formula; symmetry; functional; remark; net moment [μB/atom]
SrCa2Zn4; Immm; DFT-r2SCAN; -; 0.0
CaZnO2; No. 33; DFT-r2SCAN; -; 0.0
Ti2Ga3; No. 83; DFT-r2SCAN; -; 0.0
Na3SbS3 (sodium thioantimonite); No. 198; r2SCAN+rVV10; -; 0.0
K2SrTa2O7; I4/mmm; DFT-HSE06; -; 0.0
InPbBi; Pnma; r2SCAN+rVV10; -; 0.0
Lu2PdSi3; No. 25; DFT-r2SCAN; -; 0.0
AgMgGaSe3; No. 9; DFT-r2SCAN; -; 0.0
CsBrO4 (cesium perbromate); No. 141; DFT-r2SCAN; -; 0.0
SrAuIn3; No. 107; DFT-r2SCAN; -; 0.0
Sc2NiIn8; No. 123; DFT-r2SCAN; -; 0.0
AgAlTeS; No. 9; r2SCANh; -; 0.0
Ca2Cu3Ga6; No. 167; DFT-r2SCAN; -; 0.0
La3BiO6; R-3; DFT-r2SCAN; -; 0.0
ZnSnSbAs; Cc; r2SCAN+rVV10; -; 0.0
Zr3GaO; No. 63; DFT-r2SCAN; -; 0.0
Sr2Hf7O16; R-3; DFT-r2SCAN; -; 0.0
ordered Mg0.75Zn0.25S; No. 31; r2SCAN+rVV10; -; 0.0
CaMn2Bi2; P-3m1; DFT-r2SCAN; -; 0.0
FeN3O3Cl; P63mc; r2SCAN+U+rVV10; -; 0.0
RuRh4; No. 166; optB86b-vdW; -; 0.0
V5Mo; No. 164; DFT-r2SCAN; -; 0.0
Li2CaUF8; No. 82; r2SCAN+U; the magnetic order is undecided; 0.2
PaIn; No. 187; DFT-r2SCAN; -; 0.0
Ca5(PO4)3F (calcium fluoride phosphate); No. 176; DFT-r2SCAN; -; 0.0
Hg2CdTe2Se; Imm2; r2SCANh; -; 0.0
perovskite erbium manganite; -; r2SCAN+U; 4f moments left out; 0.8
BaW2O6; No. 63; DFT-r2SCAN; -; 0.0
Bi3InO6; R-3; DFT-r2SCAN; -; 0.0
BaAg2GeS4; No. 121; DFT-r2SCAN; -; 0.0
LaScS3; No. 62; DFT-r2SCAN; -; 0.0
ordered CdGeAs0.5P1.5; No. 5; DFT-r2SCAN; -; 0.0